Calculated properties

orthorhombic Mo₂Nb (Fmmm, #69), (100) facet, 4.8 Å thick film
functional: LDA
remark: doubtful: it includes the strain energy of another functional's geometry
γ_surf: 3.48 J/m^2

3C-CSi (F4̄3m, #216), (110) facet, 6.2 Å thick hydrogen-passivated film
functional: r2SCAN
IP: 5.36 eV

rhombohedral Al₃Ga₂N₅ (R3̄m, #166), Mg_{Ga}, with 25% magnesium
functional: PBE
unit-cell edge length a: 2.935 Å
length of lattice vector c: 36.27 Å
⟨d⟩ from the doped site to its 6 NNs: 2.187 Å
volumetric strain based on volume per atom: 0.772 %

orthorhombic NbO₈Ti₂Zr (C222, #21)
functional: PBE
magnetization M: 0.05 μB per atom

trigonal Hf₆O (P3̄1c, #163), neutral Hᵢ, supercell of 42 atoms
functional: LDA
density of states within about 0.4 eV of the Fermi energy: 0.640 states/eV per atom

hexagonal HgMgPtSi (P6₃mc, #186), Ag_{Hg}, 1 of 8 replaced
functional: PET-OMAD-S (machine-learned potential)
energy of substitution: -0.48 eV

monoclinic Mn₅Ni₄Pt₃ (Pm, #6)
functional: PBEsol
remark: not the ground state
average volume per atom: 12.5 Å³/atom

monoclinic GeSiTi₂ (P2/m, #10)
functional: r2SCAN
density of states within about 0.4 eV of the Fermi energy: 0.566 states/eV per atom

hexagonal HfZr₅ (P6/mmm, #191)
functional: PET-OMAD-S (machine-learned potential)
C44: 22.57 GPa
maximum phonon frequency at Γ (simulation cell): 199.9 1/cm
ΔE_mix vs. P6/mmm Zr and P6/mmm Hf: -13.42 meV/atom

rhombohedral AlInMgO₄ (R3m, #160), (112̄0) facet, 8.2 Å thick film
functional: PBEsol
γ_surf: 1.31 J/m^2

monoclinic AlGaO₆Sc₂ (Cm, #8)
functional: SevenNet-l3i5 (machine-learned potential)
average volume per atom: 11.9 Å³/atom

tetragonal Al₃CuLa (I4mm, #107), (100) facet, 8.5 Å thick film
functional: PBEsol
density of states within about 0.2 eV of the Fermi energy: 0.632 states/eV per atom

monoclinic AlO₄Ta (C2/m, #12)
functional: PBE0@PBE
calculated energy gap: 6.67 eV

B2 RhAl (Pm-3m), (110) surface, 10.6 Å film
functional: optB88-vdW
remark: doubtful: it includes the strain energy of another functional's geometry
γ_surf: 1.90 J/m^2

1T-Se₂Sn, free-standing 2D crystal, 2-layer stack
functional: PBEsol+D3(BJ)
calculated minimum direct band gap: 0.964 eV
experiment: bulk Se2Sn (CdI2 type, P-3m1): smallest direct gap = 1.62 eV (single crystal, 300 K, forbidden direct transitions, optical absorption edge)

rhombohedral AsGaInSb (R3m, #160), (112̄0) facet, 8.6 Å thick film
functional: r2SCAN
IP: 4.95 eV

cubic AgCl₆Cs₂Y (Fm3̄m, #225)
functional: PBEsol
unit-cell edge length a: 10.57 Å
experiment: a = 10.698 Å (cubic elpasolite (K2NaAlF6 type))

CoCu₂, (001) surface slab, approx. thickness 11 Å, Ni instead of the outermost Cu
functional: PBEsol
density of states within about 0.2 eV of the Fermi energy: 1.140 states/eV per atom
spin polarization P close to the Fermi level: -72.31 %
maximum spin magnetic moment on a single atom: 1.715 Bohr magnetons

AlCu, (101̄0) surface slab, ~7 Å thick ({211} of the parent cubic lattice), outermost Cu replaced by Ag
functional: PBE
work function: 4.29 eV

NbSSe, Bi_{Nb} in a sheet, with 25% bismuth
functional: PW91
density of states within about 0.4 eV of the Fermi energy: 0.408 states/eV per atom

Ga4Te2SeS (P3m1), Zn substituting for Ga (site 1 of 4), 1 in 16
functional: LDA
remark: doubtful: it includes the strain energy of another functional's geometry
energy of substitution: 0.26 eV

layered hexagonal AlN, (101̄0) facet, 8.6 Å thick film
functional: PBE
calculated energy gap: 1.91 eV
experiment: bulk AlN (phase not stated): band gap = 6.2 eV (298 K, second group's measurement, ±0.1 eV, optical absorption)

hexagonal N₂NbTa (P6̄m2, #187), (112̄0) facet, 4.5 Å thick film
functional: PBE
calculated energy gap: 0.00 eV

monoclinic CdS₄Se₂Zn₅ (Cm, #8)
functional: PBEsol
average volume per atom: 21.0 Å³/atom